Simulation summary

r2SCAN with semicore states predicts that an O atom (bonded to 2 In, 1 Ga and 1 Zn at 1.90 to 2.35 Å) in amorphous InGaZnO4 (cooled at 270 K/ps) (defect-free, quenched sample 5) (remark: such values missed their lab check; a learned potential made the glass) has a quadrupole coupling C_Q of ¹⁷O of 1.98 MHz.